Calculated properties

* oxygen on Ni(111) at -4.5% strain: HSE06 (our DFT code) adsorption energy E_ads of O at 1/4 monolayer -1.64 eV, differential O adsorption energy from 1/4 to 1/2 ML -0.59 eV, work function at 1/4 ML relative to the clean surface 2.52 eV
* O* on strained Ir(111) (ε = +6.5%): the mean of r2SCAN and BEEF-vdW adsorption energy E_ads of O at 1/4 monolayer -2.36 eV, work function at 1/4 ML relative to the clean surface -0.06 eV, frequency of the oxygen vibration normal to the surface at 1/4 ML coverage 372 cm-1, layer inversion energy for the two outermost layers under adsorbed oxygen 0.00 eV atom⁻¹
* oxygen on a monolayer of Tc on W on Tc(0001) at +7.5% strain: PET-MAD (a learned potential) adsorption energy E_ads of O at 1/4 monolayer -4.69 eV, differential O adsorption energy from 1/4 to 1/2 ML -4.62 eV, ΔE_ads(O, 1/2 → 1 ML) -3.85 eV, frequency of the oxygen vibration normal to the surface at 1/4 ML coverage 485 cm-1
* O/Al/Ir/Al(111): the mean of r2SCAN and BEEF-vdW adsorption energy E_ads of O at 1/4 monolayer -4.64 eV, differential O adsorption energy from 1/4 to 1/2 ML -4.67 eV, ΔE_ads(O, 1/2 → 1 ML) -5.31 eV, work function at 1/4 ML relative to the clean surface 0.20 eV, frequency of the oxygen vibration normal to the surface at 1/4 ML coverage 451 cm-1, layer inversion energy for the two outermost layers under adsorbed oxygen 2.4 eV atom⁻¹
* O adlayer on a monolayer Ru film on Ag(111) under an imposed strain of -3%: r2SCAN (VASP, four layers) adsorption energy E_ads of O at 1/4 monolayer -3.89 eV, work function at 1/4 ML relative to the clean surface -0.19 eV
* O* on strained Fe(110) (ε = +2%): RPA (VASP) adsorption energy E_ads of O at 1/4 monolayer -2.98 eV, differential O adsorption energy from 1/4 to 1/2 ML -2.31 eV
* O* on the Au(111)-supported Ru monolayer: r2SCAN (VASP, four layers) adsorption energy E_ads of O at 1/4 monolayer -4.21 eV, differential O adsorption energy from 1/4 to 1/2 ML -3.43 eV
* O* on strained Ta(110) (ε = -1%): the mean of r2SCAN and BEEF-vdW adsorption energy E_ads of O at 1/4 monolayer -4.98 eV, differential O adsorption energy from 1/4 to 1/2 ML -4.80 eV, ΔE_ads(O, 1/2 → 1 ML) -3.97 eV, frequency of the oxygen vibration normal to the surface at 1/4 ML coverage 480 cm-1, layer inversion energy for the two outermost layers under adsorbed oxygen 0.00 eV atom⁻¹